Calculated properties

compound & system & functional & remark & s contribution to the local spin moment in the PAW sphere [electrons] & p contribution to the atom's net spin in its projector augmented-wave (PAW) sphere [electrons] \\
\hline
a-InGaZnO$_{4}$ at a low density of 5.24 g/cm³ & O atom (neighbours Ga at 1.85 Å (which has 3 O), Zn at 2.02 Å (4 O), In at 2.03 Å (4 O); 3.4 Å from the defect) at an O vacancy (charge +1; the missing O was bonded to 2 In, 1 Ga and 1 Zn; nearest metals Ga at 1.8 Å, Zn at 2.3 Å, In at 2.4 Å, In at 3.1 Å and Ga at 3.7 Å) & r²SCAN & a learned potential made the glass; this form is never the stable one in HSE06 & 0.007 & 0.038 \\